Computed values

| Crystal | Space group | System | Functional | DOS near E_F (about ±0.4 eV) [states/eV per atom] |
|---|---|---|---|---|
| MgPtSi | Pnma | Sb substituting for Si, 1 in 16 | r²SCAN | 0.282 |